Computed values

At the GGA-PBEsol level, a neutral Zn-on-vanadium antisite in VRu₂Zn [Fm3̄m, no. 225] (32 atoms per supercell, pure elements as reference) shows an E_f of 1.3 eV.
According to PET-OMat-S (machine-learned potential), CuGe₃As₄ [Pmn2₁, no. 31] has a lowest optical-branch frequency at the BZ center (negative for an imaginary mode) of 50.19 cm^-1.
According to PET-MAD-S 1.6 (machine-learned potential), Cu on the Zn site in Au₂ZnAt₄ [P4̄2m, no. 111] (1-in-4 replacement) has a substitution energy E_sub of 0.9 eV.
According to Stillinger-Weber (force field), ordered CdS₀.₆Se₀.₄ [Imm2, no. 44] has an atomic volume of 26 Å³ per atom.
According to r²SCAN+D3(BJ), a neutral Te-site vacancy (site 1 of 4) in In₈Te₄Se₃S [Pm, no. 6] (32 atoms per supercell, pure elements as reference) has an E_f of 2.1 eV.
At the r²SCAN+D3(BJ) level, a (112̄0) slab of Hf₃O [P6₃22, no. 182] (11.0 Å thick film) shows a work function Φ of 3.4 eV.
At the rVV10 level, HfZr₂S₃Te₃ [P1, no. 1] shows a lattice parameter a of 3.808 Å, a length of lattice vector b of 6.538 Å, a lattice parameter c of 10.14 Å, a crystallographic density Dx of 5.648 g/cm^3, an average nearest-neighbor distance ⟨dNN⟩ of 2.662 Å and an avg. interlayer spacing of 6.510 Å.
According to DFT-LDA, Ti2AlC [R3m] has a density of states within about 0.4 eV of the Fermi energy of 0.450 states/eV per atom.
According to r²SCAN, a neutral Te-on-In antisite in ordered InTe₀.₅Se₀.₅ [R3̄m, no. 166] (28-atom simulation cell) has a density of states within about 0.4 eV of the Fermi energy of 0.426 states/eV per atom.
At the r²SCAN level, a neutral Y vacancy (next to 2 P, 1 Si and 3 Te) in Y4SiPTe2 [P2/m] (32-atom cell) shows a density of states within about 0.4 eV of the Fermi energy of 0.164 states/eV per atom.
According to r²SCAN+rVV10, Zr on the Ga site in hexagonal gallium monotelluride [P6₃/mmc, no. 194] (1-in-16 replacement) has a lattice parameter a of 4.092 Å, a lattice parameter c of 17.01 Å, a mean dopant-site bond length (CN = 4) of 2.737 Å and a volume change per atom of 1.304 %.
According to MACE-MPA-0 (machine-learned potential), Ni on the Co site in C15 HfCo₂ [Fd3̄m, no. 227] (1-in-16 replacement) has a substitution energy E_sub of -0.3 eV.
According to OFR2, a neutral O interstitial defect in Mg₆CrS₈ [Fm3̄m, no. 225] (30 atoms per supercell, pure elements as reference) (remark: doubtful: it includes the strain energy of another functional's geometry) has an E_f of -1.1 eV.
At the r²SCAN+rVV10 level, a (101̄1) slab of Mo₃N₂ [R3̄m, no. 166] (4.9 Å thick film) shows a density of states within about 0.2 eV of the Fermi energy of 0.490 states/eV per atom.
At the PBEsol+U level, a (110) slab of Sc₂CrF₈ [C2/m, no. 12] (5.1 Å thick film) shows a CBM depth below vacuum of 4.0 eV.
At the r²SCAN level, Al on the Ru site in pyrite-type ruthenium oxide (1-in-8 replacement) shows a lattice parameter a of 4.818 Å, a mean dopant-site bond length (CN = 6) of 1.954 Å and a volume change per atom of -1.244 %.
According to rVV10, a neutral Se vacancy (site 8 of 8) in In7GaSe8 [P3m1] (48-atom cell, from the pure elements) has an E_f of 2.1 eV.
According to MACE-MPA-0 (machine-learned potential), FeGe₃ [P1̄, no. 2] has an atomic volume of 16 Å³ per atom.
According to r²SCAN+rVV10, a neutral Sn-site vacancy in AgInSn [P2/m, no. 10] (24-atom simulation cell) has a density of states within about 0.4 eV of the Fermi energy of 0.366 states/eV per atom.
According to MACE-MPA-0 (machine-learned potential), a (110) slab of ordered Hf₀.₈Zr₀.₂Co [P4/mmm, no. 123] (8.8 Å thick film) has a γ_surf of 1.6 J m⁻².
According to r²SCAN, La₃Pt₉ZnB₂ [P3̄m1, no. 164] has a density of states within about 0.4 eV of the Fermi energy of 0.219 states/eV per atom.
At the MACE-MPA-0 (machine-learned potential) level, a neutral C-site vacancy (site 3 of 6) in Ta₃Nb₂TiC₆ [P1, no. 1] (24 atoms per supercell, pure elements as reference) shows an E_f of 0.5 eV.
According to WC, As on the Ge site in PdNiGe [P4/nmm, no. 129] (1-in-8 replacement) has a density of states within about 0.4 eV of the Fermi energy of 0.326 states/eV per atom.
At the r²SCAN level, In on the Sn site in Nb₄SnC₂P [P6̄m2, no. 187] (1-in-4 replacement) shows a substitution energy E_sub of -0.2 eV.